DFT results

tetragonal Cs₂IrClBr₅ [I4mm] by HSE06 -> mean density of states in a window of roughly ±0.4 eV centred on E_F 0.046 states/eV per atom, spin polarisation of the electronic states near the Fermi level -67.20 %, maximum atom-resolved spin moment 0.674 μB
tetragonal RuPtNi₂Al₂ [P4mm], neutral vacant Ru site (VRu), 24-atom supercell by r2SCAN -> mean density of states in a window of roughly ±0.4 eV centred on E_F 0.738 states/eV per atom